First-principles data

Within r2SCAN+rVV10, a top Zr atom (originally bonded to 6 F; already out on the surface, 6.4 Å from its lattice site) carrying 1 THF on fluorinated monoclinic ZrO2(-111), with 18.0 F per nm² (in a rebuilt form of the surface, 1.33 nm² cell) (remark: includes a rearrangement of the surface; the surface has many rebuilt forms, and lower ones may exist; the surface is metastable, as it has a lower form) is found to have a Zr Bader charge of 2.83 e, a total net charge on the ligands (Bader) of 0.15 e, a Δz(Zr), outward positive of -0.39 Å, a bond length from the Zr atom to its nearest bonded surface atom of 2.08 Å and a remaining back-bond count of the Zr atom to the surface of 3.